First-principles data

monoclinic HfZr2MoC4 (C2/m, #12) was studied in HSE12, where its calculated band gap equals 0.00 eV.

Ge on the Sb site in trigonal CsNaCd2Sb2 (P-3m1, #164) (1-in-8 replacement) was studied in DFT-r2SCAN, where its density of states within about 0.4 eV of the Fermi level equals 0.277 states/eV per atom.

a (101)-oriented tetragonal V5W4Cr surface (P4/mmm, #123) (11.8 Å thick film) was studied in optPBE-vdW (remark: doubtful: it includes the strain energy of another functional's geometry), where its surface energy equals 3.34 J/m2.

Within DFT-r2SCAN, a (001)-oriented monoclinic CoCu2Al8 surface (C2/m, #12) (14.9 Å thick film) is found to have a work function of 4.26 eV.

Within DFT-r2SCAN, Sb substituting for Ag in PtAg3 (Pm-3m) (1 in 24) is found to have a mean distance from the doped site to its 12 nearest neighbours of 2.892 Å and a change in volume per atom of 0.779 %.

Within DFT-r2SCAN, Sn on the Bi site in cubic Pd3Bi2S2 (I2_13, #199) (1-in-8 replacement) is found to have a density of states within about 0.4 eV of the Fermi level of 0.272 states/eV per atom.

Within DFT-PBEsol, Al substituting for Ge in BaAu3Ge (C2/m) (1 in 6) is found to have a density of states within about 0.4 eV of the Fermi level of 0.377 states/eV per atom.

Within DFT-PBEsol, Mg on the Ag site in tetragonal Pt6AgIn (P4/mmm, #123) (1-in-4 replacement) is found to have a substitution energy of -2.33 eV.

Within vdW-DF, Zr substituting for Nb in 1T-NbSe2 (P-3m1) (11.1% Zr) is found to have a density of states within about 0.4 eV of the Fermi level of 0.558 states/eV per atom.

rhombohedral Cd4ZnSSe4 (R3m, #160) was studied in DFT-PBEsol, where its lowest optical phonon at the zone centre (negative if imaginary) equals 25.01 cm⁻¹.

Within DFT-PBEsol, monoclinic SrCa3Au2O4Cl2 (Pm, #6) is found to have a hole mass (harmonic mean over directions) of 5.484 m_e, a shear modulus (Hill average) of 21.21 GPa, a Young's modulus (Hill average) of 57.03 GPa, a highest zone-centre vibration of the computed cell of 604.5 cm⁻¹, an energy of mixing from Ca2AuO2Cl and Sr2AuO2Cl in the R-3m structure of 7.309 meV/atom and a Poisson's ratio (Hill average) of 0.345.

A neutral missing Ge atom (7-fold site) in cubic Ru3Ge7 (Im-3m, #229) (supercell of 40 atoms) was studied in DFT-PBEsol, where its density of states within about 0.4 eV of the Fermi level equals 0.406 states/eV per atom.

Within GAM, TiGe (Cmcm) is found to have a density of states within about 0.2 eV of the Fermi level of 0.462 states/eV per atom and a mean Fermi velocity of 2.818 10⁵ m/s.

A sheet of WMoS2Te2 (P2/m) (3 layers) was studied in SCAN+rVV10 (remark: doubtful), where its ionization potential equals 3.91 eV.

Co on the Ni site in tetragonal NiZrGeAs (P4/nmm, #129) (1-in-8 replacement) was studied in DFT-r2SCAN, where its density of states within about 0.4 eV of the Fermi level equals 0.462 states/eV per atom, its spin polarisation near the Fermi level equals -21.10 %, its net spin moment of the cell equals 3.657 μB and its largest spin moment on one atom equals 1.485 μB.

triclinic CuCo2As2O8 (P-1, #2) was studied in DFT-PBEsol, where its shear modulus (Hill average) equals 34.28 GPa, its Young's modulus (Hill average) equals 89.36 GPa, its largest spin moment on one atom equals 2.587 μB, its Poisson's ratio (Hill average) equals 0.303, its longitudinal speed of sound in a polycrystal equals 4.984 km/s and its transverse speed of sound in a polycrystal equals 2.647 km/s.